vacuum-separated Hf$_{0.5}$Zr$_{0.5}$O$_2$ ($\bar{1}$11) slab containing 5 cation layers and constructed from the monoclinic structure (space group P21/c), Hf planes alternating with Zr planes, H$_2$O coverage: 3 per 44 Å² cell on each face | PBEsol on r2SCAN+rVV10 geometries (remark: not checked against measurements) | E$_{form}$ from bulk monoclinic P21/c and free molecular H$_2$O at 0 K -54.1 meV per cation